{"formula": "Sr2MgAu4In3", "sg": "P-4m2", "xc": "r2SCAN", "atomic volume [A^3/atom]": 24.9}
{"formula": "MgTa4Ir5", "sg": "P4/mmm", "xc": "r2SCAN", "remark": "metallic, and in good metals electrons carry most of the heat", "ratio of bulk to shear moduli (K/G)": 2.50, "longitudinal sound velocity [km s⁻¹]": 4.51, "sound velocity vT (shear mode) [km s⁻¹]": 2.30, "average sound velocity [km s⁻¹]": 2.58, "Debye temp. [K]": 307, "minimum lattice thermal conductivity κ_min [W/m·K]": 0.81}
{"formula": "C13H16N2O6S", "sg": "P1", "xc": "r2SCAN+rVV10 shifted to the HSE06 gap", "refractive index at 34° from [001] at a wavelength of 589 nm": 1.58, "refractive index at 589 nm for light polarized at 6° to b": 1.80, "n (λ = 589 nm, E at 23° to a)": 1.83}
{"formula": "YBiO3", "sg": "C2/m", "xc": "r2SCAN", "slope of Eg versus pressure [meV/GPa]": -42.0, "calculated dE_g/d ln V [eV]": 3.23, "bulk modulus [GPa]": 76.9}
{"formula": "MgCuGa", "sg": "Pnma", "xc": "r2SCAN", "enthalpy of formation [eV atom⁻¹]": -0.19}
{"formula": "NaSr2PuO6", "sg": "P21/c", "xc": "r2SCAN", "electron effective mass [m₀]": 19.00}
{"formula": "NbMnGaC", "sg": "P-3m1", "xc": "r2SCAN", "ε2^inter(0.5 eV)": 25, "ε2^inter(0.75 eV)": 31, "ε2^inter(1 eV)": 30, "ε2^inter(1.25 eV)": 30, "ε2^inter(1.5 eV)": 26, "ε2^inter(2 eV)": 22}
{"formula": "SrTl3", "sg": "Pm-3m", "xc": "r2SCAN", "enthalpy of formation [eV atom⁻¹]": -0.31}